DFT (r2SCAN) predicts that SrAg4As2 (space group R-3m, No. 166) has a theoretical density of 7.56 g/cm3, a decomposition energy ΔEd (compound minus competing phases) of 24 meV atom⁻¹, an E_coh per atom of 3.10 eV atom⁻¹ and a total density of states (TDOS) at EF of 0.08 per eV per atom. r2SCAN+rVV10 gives Al2TeSe4 (space group I4/m, No. 87) a theoretical density of 4.56 g/cm3, a decomposition energy ΔEd (compound minus competing phases) of -6 meV atom⁻¹ and an E_coh per atom of 3.69 eV atom⁻¹. r2SCAN+rVV10 predicts that Li2InAs (space group Fm-3m, No. 225) has a theoretical density of 4.70 g/cm3, a decomposition energy ΔEd (compound minus competing phases) of 177 meV atom⁻¹, an E_coh per atom of 2.67 eV atom⁻¹ and a total density of states (TDOS) at EF of 0.03 per eV per atom. r2SCAN+rVV10 predicts that NaZnScSe3 (space group Pnma, No. 62) has a theoretical density of 4.52 g/cm3, a decomposition energy ΔEd (compound minus competing phases) of 74 meV atom⁻¹ and an E_coh per atom of 3.95 eV atom⁻¹.